First-principles data

Formula	System	Theory	Remark	Total electron-impact ionization cross section Q_ion(50 eV) [Å²]	Total electron-impact ionization cross section Q_ion(70 eV) [Å²]	Total electron-impact ionization cross section Q_ion(100 eV) [Å²]	Total electron-impact ionization cross section Q_ion(200 eV) [Å²]	Total electron-impact ionization cross section Q_ion(500 eV) [Å²]	Total electron-impact ionization cross section Q_ion(1000 eV) [Å²]
gaseous AlMe(dmae)	name: (2-dimethylaminoethoxo)(methyl)aluminium	binary-encounter-Bethe (BEB) theory on G0W0 levels//ωB97X-D3(BJ)	not checked against measurements	21.0	22.1	21.4	16.8	9.83	5.94
gaseous Ca(allyl)2	name: bis(allyl)calcium	binary-encounter-Bethe (BEB) theory on G0W0 levels//ωB97X-D3(BJ)	not checked against measurements	20.1	20.6	19.5	14.9	8.48	5.08
gaseous HfCl(NH3)	name: amminechlorohafnium	binary-encounter-Bethe (BEB) theory on G0W0 levels//ωB97X-D3(BJ)	not checked against measurements	14.6	14.4	13.3	9.93	5.59	3.33
gaseous Ni(CO)(CNMe)	name: carbonyl(methyl isocyanide)nickel	binary-encounter-Bethe (BEB) theory on G0W0 levels//ωB97X-D3(BJ)	not checked against measurements	14.0	15.3	15.6	13.6	8.90	5.68
gaseous InMe2(PH3)	name: dimethyl(phosphine)indium	binary-encounter-Bethe (BEB) theory on G0W0 levels//ωB97X-D3(BJ)	not checked against measurements	16.8	17.2	16.3	12.7	7.41	4.50
gaseous CaS	name: calcium monosulfide	binary-encounter-Bethe (BEB) theory on G0W0 levels//ωB97X-D3(BJ)	not checked against measurements	13.6	12.5	10.8	7.32	3.81	2.20
gaseous Mn(iPr-amd)	name: (N,N'-diisopropylacetamidinato)manganese	binary-encounter-Bethe (BEB) theory on G0W0 levels//ωB97X-D3(BJ)	not checked against measurements	29.5	31.1	30.4	24.4	14.5	8.87
gaseous PH(NEtMe)2	name: bis(ethylmethylamino)phosphine	binary-encounter-Bethe (BEB) theory on Hartree-Fock orbitals with an ωB97M-V threshold	not checked against measurements	22.6	24.1	23.5	18.6	10.9	6.57